Calculated properties

bare, unpassivated (0001) surface of the α polymorph of Al$_{2}$O$_{3}$, F atom (bonded to W; one of 4 alike) of intact adsorbed WF6, coverage 0.73 × 10¹⁴ cm⁻² by r²SCAN on r²SCAN+rVV10 geometries (remark: partly dissociated, with a bond stretched by over 18%; at best metastable, as a reacted form is lower; a bond of the surface opens; less sure, as electrons probably drifted into a level that the hole pulls down) => final-state Bader charge of F, including the core-hole charge 0.05 e, core-hole-induced increase in the adsorbate's Bader electron count (overestimates CT) 0.25